Simulation summary

AlPd2Sc2 (Immm) by r2SCAN → unscreened plasma energy of free electrons 4.37 eV, least unscreened plasma energy over polarisations 2.30 eV, lowest plasmon 12.64 eV, plasmonic quality −ε1/ε2 at 633 nm 0.39, sunlight absorbed by an opaque piece 42 %, daylight through a 10 nm film 38 %